Calculated properties

RPA@r2SCAN run on Nb-Cu compound NbCu2 (space group I4/mmm, no. 139) finished: ΔH_f = 0.08 eV atom⁻¹
SCAN+rVV10 run on MgS (space group P42/mnm) finished: ΔH_f = -1.67 eV atom⁻¹ [experiment: MgS (rock-salt, Fm-3m): formation enthalpy = -351 kJ/mol (298 K)]
LAK run on GaB2N2As (space group P3m1, no. 156) (remark: doubtful: it includes the strain energy of another functional's geometry) finished: ΔH_f = -0.07 eV atom⁻¹
HSE06 run on IrSi (iridium silicide) (space group P4/nmm, no. 129) finished: ΔH_f = -0.58 eV atom⁻¹ [experiment: IrSi (Pnma): formation enthalpy = -134 kJ/mol, or -0.694 eV/atom (298 K)]
r2SCAN+SOC run on AuCuF6 (gold copper fluoride) (space group R-3, no. 148) finished: ΔH_f = -1.36 eV atom⁻¹
RPA@r2SCAN run on seifertite (SiO2) (space group Pbcn) finished: ΔH_f = -2.89 eV atom⁻¹ [experiment: SiO2 (phase not stated): formation enthalpy = -217.7 kcal/mol (298 K, crystalline)]
r2SCAN run on Zr3Ru2NbN6 (zirconium ruthenium niobium nitride) (space group P3m1, no. 156) finished: ΔH_f = -1.07 eV atom⁻¹
revTPSS run on PdSnS3 (palladium tin sulfide) (space group C2/m, no. 12) (remark: doubtful: it includes the strain energy of another functional's geometry) finished: ΔH_f = -0.31 eV atom⁻¹
r2SCAN run on RbZnSb (rubidium zinc antimonide) (space group P6_3/mmc, no. 194) finished: ΔH_f = -0.51 eV atom⁻¹
r2SCAN run on Li2TlAs (lithium thallium arsenide) (space group Fm-3m, no. 225) finished: ΔH_f = -0.48 eV atom⁻¹
PBEsol run on Hf2CrN (hafnium chromium nitride) (space group R-3m, no. 166) (remark: doubtful: two programs disagree under PBEsol) finished: ΔH_f = -0.66 eV atom⁻¹
SevenNet-l3i5 (machine-learned potential) run on Fe4Ga3Ge (space group P4/mmm) finished: ΔH_f = -0.14 eV atom⁻¹
HSE06 run on AuCd2InSe4 (space group Cm) finished: ΔH_f = -0.56 eV atom⁻¹
r2SCAN run on MgGaAlSeSTe2 (space group P1, no. 1) finished: ΔH_f = -0.88 eV atom⁻¹
PBEsol run on FeCu3C6N6 (space group P-31m, no. 162) finished: ΔH_f = 0.35 eV atom⁻¹
PET-MAD-S 1.6 (machine-learned potential) run on Ba-Sr-Ca compound BaSr2Ca3 (space group P4/mmm, no. 123) finished: ΔH_f = 0.02 eV atom⁻¹
r2SCAN run on Hf3Se2 (hafnium selenide) (space group I4/mmm, no. 139) (remark: doubtful: it includes the strain energy of another functional's geometry) finished: ΔH_f = -1.07 eV atom⁻¹
r2SCAN run on Ti-Zn compound TiZn2 (space group P-3m1, no. 164) finished: ΔH_f = -0.16 eV atom⁻¹
HSE06 run on Hf2Zr2P (space group P-3m1) finished: ΔH_f = -0.49 eV atom⁻¹
HSE06 run on Ni-Au compound NiAu3 (space group P4/mmm, no. 123) (remark: doubtful: it includes the strain energy of another functional's geometry) finished: ΔH_f = 0.09 eV atom⁻¹
r2SCAN+D3(BJ)-ATM run on MgLiVO4 (magnesium lithium vanadium oxide) (space group Cmcm, no. 63) finished: ΔH_f = -2.76 eV atom⁻¹
BEEF-vdW run on Zr2PtSe3STe2 (space group Cm, no. 8) finished: ΔH_f = -0.85 eV atom⁻¹
HSE06 run on HfNbSe2Te2 (space group P-3m1, no. 164) (remark: doubtful: it includes the strain energy of another functional's geometry) finished: ΔH_f = -1.02 eV atom⁻¹
r2SCAN run on CdMg3O4 (cadmium magnesium oxide) (space group Cmmm, no. 65) finished: ΔH_f = -2.51 eV atom⁻¹
LDA run on W3TaRh2 (space group Fmm2) (remark: doubtful: it includes the strain energy of another functional's geometry) finished: ΔH_f = 0.06 eV atom⁻¹
LDA run on InAl7N5P3 (space group Pm, no. 6) finished: ΔH_f = -0.89 eV atom⁻¹
PET-OMAD-S (machine-learned potential) run on V2PdN (vanadium palladium nitride) (space group R3m, no. 160) finished: ΔH_f = -0.85 eV atom⁻¹
HSE06 run on PdCuO2 (space group R-3m) (remark: doubtful: the run may have ended in a false, metastable or unconverged electronic or spin state) finished: ΔH_f = -0.17 eV atom⁻¹
rMS-RPBEl run on SrPtAl2Si (strontium platinum aluminum silicide) (space group I4mm, no. 107) (remark: doubtful: it includes the strain energy of another functional's geometry) finished: ΔH_f = -0.74 eV atom⁻¹
r2SCAN run on SrRuIrAs2 (strontium ruthenium iridium arsenide) (space group I-4m2, no. 119) finished: ΔH_f = -0.77 eV atom⁻¹
PBEsol+D3(BJ) run on KAuS2 (space group P4/mbm) (remark: doubtful: it includes the strain energy of another functional's geometry) finished: ΔH_f = -0.66 eV atom⁻¹
SevenNet-0+D3(BJ) (machine-learned potential) run on CsRbLi4Cl6 (cesium rubidium lithium chloride) (space group C2/m, no. 12) finished: ΔH_f = -2.04 eV atom⁻¹